Calculated properties

Compound	Functional	Closest Al(ads)–Ni(surf) contact [Å]	Shortest Al_ads–Al_surf distance [Å]	Closest N(ads)–Al(surf) contact [Å]	Largest C-C bond length inside the adsorbate [Å]	Internal Al-C bond length of the adsorbate [Å]	Internal Al-N bond length of the adsorbate [Å]
Al(N(CH3)2)2(EtCp) adsorbed on Al/Ni-terminated NiAl(110)	rev-vdW-DF2	2.40	2.83	2.06	1.52	2.06	1.99